Simulation summary

With PBEsol ΔSCF on r2SCAN+rVV10 geometries, we obtain for a C atom (in C4H12NSi; bonded to 3 H and N; one of 2 alike) of the adsorbed product of the step O-H* + SiMe2(NMe2)2 → O-SiMe2(NMe2)* + HNMe2 on α-cristobalite SiO2(101) with 4.9 single silanols per nm² (coverage 0.61 per nm²) (remark: not checked against measurements; the product may have lower forms) a C 1s core-level binding energy minus that of C bonded to 3 H and one N in SiMe2(NMe2)2(g) of 0.19 eV.
With ωB97M-V//PBE0-D3(BJ), we obtain for the gas-phase reaction AlMeCl2(OH2) → AlMeCl2 + H2O (remark: this method missed its lab check) a Gibbs free energy of reaction at 500 K and 1 bar of 25 kJ mol⁻¹ and a Gibbs free energy of reaction at 700 K and 1 bar of -3 kJ mol⁻¹.
Calculations on the Be-Ca pair (BeGa–CaGa) in monoclinic gallium(III) oxide (charge 0, at a 6-fold site of Ga and a 4-fold site of Ga, C1 symmetry, local vibrational mode: the highest of 2) with PBEsol at r2SCAN's lattice (remark: its lab check passed, but had no case like this) yield a harmonic frequency of 918 cm^-1.
Calculations on a Zn atom (bonded to 3 O at 1.94 to 2.01 Å and 1 N at 2.01 Å; bonded to the added N; 2.3 Å into the amorphous InGaZnO4 from the interface) at N on O's site with added H (charge +6; 0.2 Å into the amorphous InGaZnO4 from the interface) in a stack of amorphous SiO2 on amorphous InGaZnO4 (model 2) with r2SCAN ΔSCF on HSE06 geometries (remark: atoms' shifts narrowly missed their lab check; one small model of the interface; includes a wider rearrangement of the stack; an unsure alignment) yield a ΔBE (Zn 2p, same atom, with defect minus without) of 1.29 eV.
With RPBE//rev-vdW-DF2, we obtain for the reaction Sc(Me-amd)3* → Sc(Me-amd)2* + Me-amd* on Al/Sc-terminated Al3Sc(111) (Me-amd: N,N'-dimethylacetamidinate) a transition-state energy relative to the gas-phase reactant of 0.38 eV.
Calculations on the Ga interstitial (Ga$_{i}$) in tungsten mononitride in Pm$\bar{3}$m with PBEsol on r2SCAN geometries (remark: not checked against measurements) yield a Ga defect formation energy (reference: elemental bulk Ga) of 1.30 eV.
With GGA-PBEsol, we obtain for the band of the rock of CH3 bonded to C (the highest in wavenumber of 4 such; one mode per cell) at the reacting site before the step O-AlMe(OiPr)* + H2O → O-Al(OH)(OiPr)* + CH4 (earlier: AlMe2(OiPr) monomer binds at O-H and loses Me as CH4) on amorphous InGaZnO4 with 6.9 OH per nm² (1.2 nm² cell) (remark: not checked against measurements; one small patch, and a learned potential made the glass) an infrared band strength per cell for out-of-plane polarisation of 4.2 km/mol.
With r2SCAN+rVV10, we obtain for WCl$_5$ on clean monoclinic HfO$_2$(001) (coverage 0.95 per nm², reacted: split into WCl4 (on Hf and O) and Cl (on Hf), 1 W-Cl bond opened) (remark: not checked against measurements; the surface is metastable, as it has a lower form; other products may be lower) a reactive adsorption energy E$_{ads}$ vs. gas-phase adsorbate (more negative = stronger binding) of -4.82 eV.
With PBEsol on HSE06 geometries, we obtain for a substitutional Cr impurity (CrC) in diamond (carbon) (charge -1, spin 1/2, about D2d symmetry, nucleus: C with 4 C at 1.50 to 1.56 Å, 2.57 Å from the atom with the most spin, mean of 8 alike) a ¹³C Fermi contact term a of 3.71 MHz, a dipolar part of the ¹³C hyperfine interaction, (A∥ − A$_{iso}$)/2 of 1.36 MHz and a net spin within the atom's Voronoi cell of 0.004 electrons.
Calculations on an O atom (bonded to 4 Zn; 3.19 Å from the defect) at an O vacancy holding one H (charge -1; as H on metal; the missing O was bonded to 2 In and 2 Zn; nearest metals Zn at 2.0 Å, In at 2.0 Å, Zn at 2.2 Å, In at 2.4 Å and Zn at 3.1 Å) in amorphous In-Ga-Zn oxide (In:Ga:Zn = 5:1:6) with LAK on r2SCAN geometries (remark: such values missed their lab check; a learned potential made the glass; it may ionize in a larger cell; metals trap two of the electrons, and in HSE06 such forms are almost never as stable as charge +1; the sign means little, as η is near 1) yield a ¹⁷O quadrupole coupling constant (C_Q) of -2.04 MHz.
With r2SCAN on HSE06 geometries, we obtain for the F-Sc pair (FO–ScMg) in magnesia in Fm$\bar{3}$m (charge state +1, total spin 1/2, approximate point group C2v) a N↑ − N↓ summed over all F atoms of 0.04 electrons, a N↑ − N↓ summed over all Mg atoms of 0.06 electrons, a N↑ − N↓ summed over all O atoms of 0.15 electrons and a N↑ − N↓ summed over all Sc atoms of 0.74 electrons.
Calculations on Ru substituting for Si at the Lomer dislocation in silicon in Fd$\bar{3}$m (Burgers vector 1/2⟨110⟩, line along ⟨110⟩, glide plane (001), core structure: 5/7 ring, one defect per 15.4 Å of line) with r²SCAN (remark: not checked against measurements; the crystal between the cell's cores is strongly sheared) yield a 0/-1 charge-state transition energy at the dislocation core, referenced to the bulk valence band edge of 0.51 eV.
With DD-PBE0 on HSE06 geometries, we obtain for Co on Sn's site in rutile SnO2 in P42/mnm (charge +1, spin 1, about C2v symmetry, nucleus: Co with 6 O at 1.81 to 1.99 Å, part of the defect and with the most spin) (remark: not checked against measurements; the ground state is unsure) an e²Qq/h (⁵⁹Co) of -134 MHz.
Calculations on C5H5N adsorbed on clean Au(111) (0.86 intact molecules per nm²) with r2SCAN+rVV10 (remark: the real surface's reconstruction is left out) yield an adsorbate net charge from Bader analysis of 0.14 e and a ΔWF on adsorption of -1.38 eV.
Calculations on the band of the antisymmetric Ru-B stretch of B bonded to three Ru (mixed with the antisymmetric stretch of H bonded to B and Ru; the higher in wavenumber of 2 such; one mode per cell) at the reacting site after the step BH3 → BH2* + H* on bare Ru(0001) (1.0 nm² cell) with r2SCAN+rVV10 (remark: not checked against measurements; the product may have lower forms) yield an infrared band strength per cell for out-of-plane polarisation of 0.0 km/mol.
With r²SCAN, we obtain for a free-standing 1.22 nm thick (100) film of PtAl in P213 (10 atomic layers, both faces Al/Pt-terminated and cut 0.92 Å above the next Al/Pt layer, with 4.2 F atoms/nm² adsorbed in an ordered layer on the top face, 300 K, current along the less conductive in-plane <100> axis, by projection on atomic spheres) a fraction of the ballistic conductance carried by the adsorbed F atoms of 1.0 %, a proportion of the total ballistic conductance G$_{bal}$ on the Al and Pt atoms of plane 1 from the top of 10.6 %, a proportion of the total ballistic conductance G$_{bal}$ on the Al and Pt atoms of plane 2 from the top of 12.5 %, a proportion of the total ballistic conductance G$_{bal}$ on the Al and Pt atoms of plane 3 from the top of 9.7 %, a proportion of the total ballistic conductance G$_{bal}$ on the Al and Pt atoms of plane 4 from the top of 9.4 % and a proportion of the total ballistic conductance G$_{bal}$ on the Al and Pt atoms of plane 5 from the top of 8.3 %.
With DD-r2SCAN + one-dimensional multiphonon theory with HSE06 coupling, we obtain for a N atom occupying an O lattice site (NO) in cubic scandia in Ia$\bar{3}$ (spin-polarized, total moment 1 μB at charge state +2 and 0 μB at charge state +1) (remark: such values missed their lab check badly, and real capture can be far faster) a hole capture cross section by direct multiphonon emission at 300 K for the defect in charge state +1 of 1.4e-20 cm².
Calculations on the gas-phase ligand exchange WF6 + In(CH3)3 → W(CH3)F5 + In(CH3)2F with transition-state theory with Eckart tunneling on PW6B95-D3(BJ)//ωB97X-D3(BJ) (ωB97X-V for some structures) (remark: not checked against measurements) yield a log10 of the high-pressure-limit rate constant (cm³ molecule⁻¹ s⁻¹) at 100 °C of -22.2, a log10 of the high-pressure-limit rate constant (cm³ molecule⁻¹ s⁻¹) at 200 °C of -20.7, a log10 of the high-pressure-limit rate constant (cm³ molecule⁻¹ s⁻¹) at 300 °C of -19.8 and a log10 of the high-pressure-limit rate constant (cm³ molecule⁻¹ s⁻¹) at 400 °C of -19.1.
Calculations on the protonolysis reaction PtF$_6$ + HN(CH$_3$)$_2$ → Pt(N(CH$_3$)$_2$)F$_5$ + HF in the gas phase with r2SCAN-D4//ωB97X-D3(BJ) (remark: the same calculation in ωB97M-V missed its lab check on transition metals' reaction enthalpies; spin-contaminated; a species has a lower, rearranged form; strong spin-orbit coupling is left out) yield a Δ$_r$H(298 K) of -272.9 kJ mol⁻¹.
With r²SCAN, we obtain for a Na atom occupying an In lattice site (NaIn) in bixbyite indium(III) oxide (charge -2, S6 symmetry, local vibrational mode: the only one, 2-fold degenerate, in a phonon gap) (remark: may lie within the host's longitudinal optical band) a kinetic energy distribution (KED) fraction for the Na atom in the defect of 0.50.
Calculations on the etch step *PH2 + *PH → *P + PH3(g) (PH3 forming from PH2 and a neighbouring PH; once the site has reacted with 3 HBr) on bare (110)-oriented GaP substrate (1.25 nm² supercell) with rev-vdW-DF2//r2SCAN+rVV10 (remark: not checked against measurements; a better way to the gas may need less; the product's form varies between like surfaces) yield a desorption energy of the gas-phase product of 0.83 eV.
Calculations on tetragonal (P42/nmc) ZrO2 with uncompensated vacancies on 1.56% of the O sites (clamped to the polar phase's (111) plane at 0% biaxial strain, in its own lowest orientation, Zr32O63 cell) with r2SCAN+rVV10 (remark: this method missed its lab check) yield an energy relative to the polar orthorhombic Pca2_1 film of 24.8 meV per formula unit.
With r²SCAN, we obtain for the Si-H pair (Si$_{Al}$–H$_{i}$) in θ-aluminum oxide in C2/m (charge 0, C1 symmetry, local vibrational mode: the highest of 3, mainly a stretch of Si-H) a harmonic frequency of 2223 cm^-1 and a wavenumber ν̃ in the harmonic approximation for ²H on the defect's H site of 1592 cm^-1.
Calculations on a bilayer of PtSSe (S-Pt-Se from the bottom) in AbC CbA stacking (sites lettered from the bottom, anions in capitals) with HSE06-D3(BJ) on r2SCAN+rVV10 geometries (remark: not checked against measurements) yield an electrostatic potential jump from the vacuum below to the vacuum above of 1507.4 mV.
With PBEsol on rescaled r2SCAN geometries, we obtain for an isolated 2.28 nm thick (112) slab of titanium trialuminide in I4/mmm (D0_22, 10 atomic layers thick, T = 300 K, transport along [11$\bar{1}$]) (remark: not checked against measurements; functionals differ widely on its moments) a ballistic Landauer conductance per unit width at μ − E$_F$ = -0.2 eV of 12.8 G₀/nm, a ballistic Landauer conductance per unit width at μ − E$_F$ = -0.1 eV of 11.3 G₀/nm, a ballistic Landauer conductance per unit width at μ − E$_F$ = +0.1 eV of 10.4 G₀/nm and a ballistic Landauer conductance per unit width at μ − E$_F$ = +0.2 eV of 9.29 G₀/nm.
With GGA-PBEsol, we obtain for Ni migration by the vacancy mechanism in rock-salt TaC in Fm-3m (path: the lowest for long-range travel, on Ta's site, paired with a vacancy of Ta) (remark: a rival form or path lies close; it may have changed its form; not checked against measurements) a migration energy at -2% biaxial strain in the (001) plane for the most favorable orientation of 4.524 eV, a migration energy at +2% biaxial strain in the (001) plane for the most favorable orientation of 3.686 eV, an activation energy for migration in the most favorable orientation, uniaxially stressed along [100] to -1% strain of 4.118 eV and an activation energy for migration in the most favorable orientation, uniaxially stressed along [100] to +1% strain of 3.909 eV.
With PBE0-D3(BJ)//ωB97X-D3(BJ), we obtain for the reactant complex (RC) of the protolysis ScBr$_2$F(g) + HF(g) → ScBrF$_2$(g) + HBr(g) (singlet spin state) (remark: not checked against measurements) a H − H(separated reactants) at 298 K of -76.9 kJ mol⁻¹.
With rev-vdW-DF2, we obtain for Ru(acac)2(CO) adsorbed on Al/Ru-terminated RuAl(110) (acac: acetylacetonate) a largest Ru-O bond length inside the adsorbate of 2.28 Å, a largest C-O bond length inside the adsorbate of 1.42 Å and an internal Ru-C bond length of the adsorbate of 2.09 Å.
With GGA-PBEsol, we obtain for randomly distributed Y vacancies in Al1 Y1 in Cmcm (12% of Y sites, equivalent to 6.2 per 100 total lattice sites) (remark: even the perfect host changes shape in PBEsol, so it may not keep this structure; the lattice partly rebuilt itself on relaxing; a cell changed shape, which a film might not allow) a typical spacing from one yttrium atom to the closest other yttrium atom of 3.42 Å, a typical shortest Y–Al distance for each Y atom of 2.99 Å and a typical spacing from one aluminum atom to the closest other aluminum atom of 2.68 Å.
With BEEF-vdW on rev-vdW-DF2 geometries, we obtain for an ordered monolayer of the carboxylic acid C11H5F17O2 (R-COOH → RCOO* + H*, R = 1H,1H,2H,2H-perfluorodecyl, H* on a surface anion) on clean (10$\bar{1}$0) facet of GaN (3.04 molecules per square nanometre, with 1 in the computational cell) (remark: this kind of calculation missed its lab check; such changes were mostly too negative) a work function shift ΔΦ on coating (vacuum-level step, excluding band bending) of 0.20 eV.
With HSE06 on r2SCAN+rVV10 geometries, we obtain for a CuInP2S6-type monolayer of CuGaP2Se6 in its polar form (the polar form is taken with its dipole pointing up, in an applied vertical field D/ε0, positive upward, atoms held fixed, steps are vacuum above minus below, without the applied field's own drop) (remark: not checked against measurements) an electrostatic potential step at D/ε$_0$ = -2 V/nm of -721.2 mV, an electrostatic potential step at D/ε$_0$ = 0 V/nm of 358.7 mV and an electrostatic potential step at D/ε$_0$ = 2 V/nm of 1438.7 mV.
With r2SCAN+rVV10, we obtain for HCOOH/fluorinated m-ZrO$_2$($\bar{1}$11) (18.0 F nm⁻²) (0.75 intact molecules per nm²) (remark: the surface is metastable, as it has a lower form; a bond of the surface opens) a surface deformation energy of 0.68 eV, an E$_{def}$(adsorbate) of 0.15 eV, an interaction energy of the deformed adsorbate and surface of -2.06 eV, an E$_c$^nl contribution to E$_{ads}$ of -0.23 eV, an adsorption ΔZPE of 0.07 eV and a highest normal-mode wavenumber of the adsorbate in the harmonic approximation of 3143 cm^-1.